Simulation summary

Within PBEsol, NaAgF2 (R-3m) (remark: doubtful) is found to have a harmonic average of the effective mass of holes over crystal directions of 1.360 m_0.
Within r2SCAN, ordered PtAs0.5P1.5 (P21, #4) is found to have a harmonic average of the effective mass of holes over crystal directions of 0.212 m_0 and a maximum zone-centre vibrational frequency of the computational cell of 479.8 1/cm.